| compound | symmetry | theory | remark | E_mix (ref. Ge3N4 and Hf3N4, both Fd-3m) [meV/atom] |
|---|---|---|---|---|
| Hf3Ge3N8 | R-3m | LDA | doubtful: it includes the strain energy of another functional's geometry | 180.1 |